Computed values

Calculations on a C atom (bonded to 3 H and C; one of 3 alike) of gaseous triethylindium (InEt3) (isolated gas-phase molecule) with r²SCAN+rVV10 yield a bond length C-H of 1.09 Å and a bond length C-C of 1.53 Å. Calculations on a bilayer of WSSe (Se-W-S from the bottom) on MoSe2 sliding from AbA BaB to AbA CbC stacking (sites lettered from the bottom, anions in capitals, strained to a common lattice) with rev-vdW-DF2 (remark: not checked against measurements; sensitive to the choice of valence shells) yield an interlayer binding energy (in AbA BaB stacking) of 23.02 meV/Å², a sliding barrier (out of AbA BaB stacking) of 30.30 meV per unit cell, a sliding barrier per area (out of AbA BaB stacking) of 3.289 meV/Å², a sliding barrier (out of AbA CbC stacking) of 2.77 meV per unit cell and a peak interlayer shear stress (out of AbA BaB stacking) of 665 MPa. With PBE0-D3(BJ)//ωB97X-D3(BJ), we obtain for the gas-phase dissociative ionization e⁻ + SiF3(OPh) → SiF2(OPh)⁺ + F + 2 e⁻ (remark: not checked against measurements) a thermochemical threshold energy at 0 K of 14.70 eV. With optB88-vdW//rev-vdW-DF2, we obtain for CH₃CH(CH₃)NC(CH₃)O* + O* → CH₃CH(CH₂)NC(CH₃)O* + OH* on Co(0001) (remark: not checked against measurements) a reaction energy (each species adsorbed separately) of 0.40 eV. With r2SCAN meta-GGA, we obtain for the P63mc phase of GaN incorporating 1.2×10²¹ Mg atoms per cm³ in place of 2.78% of its Ga atoms (non-SOC calculation, ordered array of neutral impurities, host at its undoped r2SCAN lattice constants) (remark: not checked against measurements) a shift of the valence band edge on doping (aligned at the host's cores) of 0.061 eV, a spectral weight kept by the valence band edge of 94 %, a share of the valence band edge on Mg of 0.5 %, a shift of the conduction band edge on doping (aligned at the host's cores) of 0.095 eV, a spectral weight kept by the conduction band edge of 99 % and a share of the conduction band edge on Mg of 0.2 %. Calculations on gaseous IrCl3(OH) (name: trichloro(hydroxo)iridium) with ωB97M-V//ωB97X-D3(BJ) (remark: not checked against measurements; spin-contaminated) yield a vertical ionization energy of 10.63 eV. Calculations on an O atom (bonded to 3 In at 2.08 to 2.12 Å) in amorphous In2O3 (defect-free, quenched sample 3) with HSE06 on r²SCAN geometries (remark: such values missed their lab check; a learned potential made the glass) yield a quadrupole coupling C_Q of ¹⁷O of 5.12 MHz. Calculations on the reaction O-H* + HfCp2Me2 → O-Hf(C5H5)2Me* + CH4 (HfCp2Me2 = bis(cyclopentadienyl)dimethylhafnium) at a full inhibitor layer of (dimethylamino)trimethylsilane (bound by SiMe3(NMe2) + H* → SiC3H9* + C2H7N; 2.8 per nm²), less one molecule per cell, on a-SiO₂ (4.1 OH/nm²) (A = 1.45 nm², P = 10 Pa) with transition-state theory on rev-vdW-DF2//r²SCAN+rVV10 (remark: not checked against measurements; one patch of a glass that a learned potential made; the slab has a lower form; with estimated vibrations) yield a Arrhenius activation energy of the reaction from the adsorbed state (250 °C) of 1.03 eV, a log10 of the rate constant of the reaction from the adsorbed state in s⁻¹ (250 °C) of 1.6, a log10 of the reverse rate constant in s⁻¹ (250 °C) of -7.9 and a log10 of the reaction probability per collision (250 °C) of -10.5. With HSE06-D3(BJ)//r²SCAN+rVV10, we obtain for Mo(CO)6 adsorbed on a full inhibitor layer of acetylacetone (enol) (bound by Hacac + NH2* → C5H7O2* + NH3; 3.4 per nm²), less one molecule per cell, on amorphous Si₃N₄ with 4.3×10¹⁴ cm⁻² NH₂ and 4.3×10¹⁴ cm⁻² NH (1.16 nm² supercell) (remark: not checked against measurements; one patch of a glass that a learned potential made; the slab has a lower form) a molecular adsorption energy (negative if bound) of -0.62 eV. With rev-vdW-DF2, we obtain for surface-bound OH on the Al-terminated (001) plane of theta-phase CuAl₂ (surface cell area 1.46 nm²) (remark: the surface itself rearranges) a work function (10.9 per nm²) of 2.91 eV. With HSE06 hybrid DFT, we obtain for an O vacancy with added 2 H near the interface of amorphous SiO2 on amorphous InGaZnO4 (model 2) (1.3 Å into the amorphous InGaZnO4 from interface 2) (remark: one site in one model; a lower structure may be missing; the passivant doesn't stay bonded at the defect; an unsure charge correction; not checked against measurements) a binding energy (positive if bound) relative to 2 separate atoms of interstitial H 5.0 Å into the amorphous InGaZnO4 (Fermi level at the VBM of amorphous InGaZnO4) of 0.03 eV and a binding energy (positive if bound) relative to 2 separate atoms of interstitial H 5.0 Å into the amorphous InGaZnO4 (Fermi level at mid-gap of amorphous InGaZnO4) of 0.03 eV. With r2SCAN meta-GGA, we obtain for H diffusing interstitially in GaAs (path: the lowest for long-range travel, charge +1) (remark: this method missed its lab check) a migration volume (positive if pressure raises the barrier) of -6.3 Å³, a slope of the migration barrier with tensile biaxial strain in the (001) plane (minimum over orientations) of 20 meV/%, a slope of the migration barrier with tensile biaxial strain in the (001) plane (maximum over orientations) of 57 meV/%, a slope of the migration barrier with tensile strain under uniaxial stress along [110] (minimum over orientations) of 7 meV/% and a slope of the migration barrier with tensile strain under uniaxial stress along [110] (maximum over orientations) of 49 meV/%.